{"compound": "wurtzite GaN", "space_group": "P63mc", "system": "Li on Ga's site next to Mn on Ga's site, charge -1, Cs symmetry", "method": "DFT-r2SCAN", "interatomic distance d_Li–N from the defect Li, averaged over 3 adjacent N atoms [angstrom]": 2.001, "total spin moment m_spin [μ_B]": 3}